DFT results

- AlN(0001) with 3/4 ML of F (1 ML = one per top-layer Al atom), surface Al atom (bonded to 3 N; 2.1 Å below the adsorbate-free surface's top heavy atom) beside reacted GaMe3 (split into C2H6Ga (on Al and F) and CH3 (on Al)), 1.00 nm⁻² coverage: PBEsol ΔSCF on r2SCAN+rVV10 geometries (remark: its lab check passed, but had no case like this; the slab has an unscreened polarization field; the slab's own field lowers the top's lines by roughly 0.55 eV against the substrate's; other products may be lower) core-level Al 2p3/2 binding-energy shift (relative to the substrate's own line) 0.63 eV
- amorphous Al2O3 with 7.2 OH per nm², surface Al atom (bonded to 4 O, and to O of the adsorbate; 1.7 Å below the adsorbate-free surface's top heavy atom) beside intact adsorbed Hf(OtBu)4, coverage 0.45 per nm²: HSE06 ΔSCF on r2SCAN+rVV10 geometries (remark: its lab check passed, but had no case like this; one small patch, and a learned potential made the glass; the surface is metastable, as it has a lower form; partly dissociated, with a bond stretched by over 18%; a bond of the surface opens) core-level Al 2p3/2 binding-energy shift (relative to the substrate's own line) 0.43 eV